Task: estimate the r²SCAN result for Rb3ZrF7 in P4/mbm.
Answer: theoretical density 3.84 g/cm^3, decomposition energy (negative if stable) 32 meV/atom and E$_{coh}$ 4.79 eV/atom

Task: estimate the GGA-PBE result for Re$_3$Be$_2$Si$_4$ in Fddd.
Answer: theoretical density 10.30 g/cm^3, decomposition energy (negative if stable) 21 meV/atom, E$_{coh}$ 5.82 eV/atom and D(E$_F$) 0.64 per eV per atom